{"compound": "Hf3MoTi2N6", "space_group": "#12", "method": "PET-OMAD-S (machine-learned potential)", "shear modulus (Hill average) [GPa]": 143.4, "Young's modulus (Hill average) [GPa]": 366.0, "Poisson's ratio (Hill average)": 0.276, "longitudinal speed of sound in a polycrystal [km/s]": 6.586, "transverse speed of sound in a polycrystal [km/s]": 3.663, "elastic Debye temperature [K]": 554.6}
{"compound": "D022 tantalum trialuminide", "method": "MACE-MPA-0 (machine-learned potential)", "shear modulus (Hill average) [GPa]": 115.2, "Young's modulus (Hill average) [GPa]": 279.0, "elastic constant C11 [GPa]": 252.9, "elastic constant C12 [GPa]": 154.5, "elastic constant C13 [GPa]": 71.30, "elastic constant C33 [GPa]": 347.6}
{"compound": "Pb3Sn3STe5", "space_group": "#47", "method": "DFT (PBE)", "shear modulus (Hill average) [GPa]": 24.39, "Young's modulus (Hill average) [GPa]": 61.11, "Poisson's ratio (Hill average)": 0.253, "longitudinal speed of sound in a polycrystal [km/s]": 3.262, "transverse speed of sound in a polycrystal [km/s]": 1.876, "elastic Debye temperature [K]": 193.6}
{"compound": "ThGa", "space_group": "#63", "system": "keeping the ThAl lattice", "method": "PET-OMat-S (machine-learned potential)", "shear modulus (Hill average) [GPa]": 33.72, "Young's modulus (Hill average) [GPa]": 86.52, "Poisson's ratio (Hill average)": 0.283, "longitudinal speed of sound in a polycrystal [km/s]": 3.449, "transverse speed of sound in a polycrystal [km/s]": 1.898, "elastic Debye temperature [K]": 210.6}
{"compound": "TaW7", "space_group": "#65", "method": "MACE-MPA-0 (machine-learned potential)", "shear modulus (Hill average) [GPa]": 136.5, "Young's modulus (Hill average) [GPa]": 362.7, "Poisson's ratio (Hill average)": 0.328, "longitudinal speed of sound in a polycrystal [km/s]": 5.344, "transverse speed of sound in a polycrystal [km/s]": 2.702, "elastic Debye temperature [K]": 355.7}
{"compound": "AuAgSn2", "space_group": "#51", "method": "PET-OMat-S (machine-learned potential)", "shear modulus (Hill average) [GPa]": 12.20, "Young's modulus (Hill average) [GPa]": 34.48}
{"compound": "B4PAsSb2", "space_group": "Cm", "method": "PET-OMAD-S (machine-learned potential)", "shear modulus (Hill average) [GPa]": 90.74, "Young's modulus (Hill average) [GPa]": 218.3, "Poisson's ratio (Hill average)": 0.203, "Vickers hardness (empirical estimate) [GPa]": 13.70, "longitudinal speed of sound in a polycrystal [km/s]": 6.684, "transverse speed of sound in a polycrystal [km/s]": 4.081}
{"compound": "SnSi5", "space_group": "#156", "method": "DFT (PBEsol)", "shear modulus (Hill average) [GPa]": 46.14, "Young's modulus (Hill average) [GPa]": 115.9, "elastic constant C11 [GPa]": 141.7, "elastic constant C12 [GPa]": 50.98, "elastic constant C13 [GPa]": 40.14, "elastic constant C33 [GPa]": 166.1}